1. the reaction CHCHCHC(CH)CHC* + O* → CCHCHC(CH)CHC* + OH* on Ru(0001): rev-vdW-DF2 (remark: this method missed its lab check) barrier height from the separately adsorbed reactants 1.54 eV
2. the reaction Me-amd* + O* → CH3NC(CH3)NCH2* + OH* on Ir(111), Me-amd: N,N'-dimethylacetamidinate: optB88-vdW//rev-vdW-DF2 (remark: the same calculation in rev-vdW-DF2 missed its lab check) barrier height from the separately adsorbed reactants 1.31 eV
3. the reaction Mo(EtCp)2* + O* → Mo(cyclo[C(CHCH3)CHCHCHCH])(EtCp)* + OH* on Mo(110): r2SCAN+rVV10//rev-vdW-DF2 (remark: the same calculation in rev-vdW-DF2 missed its lab check; the barrier may be too low, as DFT didn't follow the whole path) barrier height from the separately adsorbed reactants 2.13 eV
4. reaction N(CH3)2* + HI* → HN(CH3)2* + I* on W(110): RPBE//rev-vdW-DF2 barrier height from the separately adsorbed reactants 0.38 eV
5. the reaction cyclo[C(CH2CH3)(O)CHCHCHCH]* + O* → cyclo[C(CH2CH3)(O)CHCCHCH]* + OH* on Rh(211): RPBE//rev-vdW-DF2 (remark: a lower minimum lies just before the saddle) barrier height from the separately adsorbed reactants 1.12 eV
6. RhCl(PF₃)₂* + Al* → AlCl* + Rh(PF₃)₂* on RhAl(110) (mixed Al/Rh termination): rev-vdW-DF2 (remark: this method missed its lab check) barrier height from the separately adsorbed reactants 0.16 eV